Simulation summary

Compound & Case & Method & Remark & Unrelaxed removal energy of neutral SiF (all atoms fixed) [eV] \\
\hline
slab of Si(100)-(2×1) with each dimer atom capped by one H and 3.4 caps per nm² subsequently exchanged for F & recoil ejection of SiF from the surface, surface-normal impulse toward the vacuum on all of SiF, linked to the slab by 3 Si–Si bonds, its Si located 1.51 Å below the uppermost atom, 1.18 nm² cell at 0 K & RPBE on r2SCAN geometries & the same calculation in r2SCAN missed its lab check on differences between elements' cohesive energies & 5.68 \\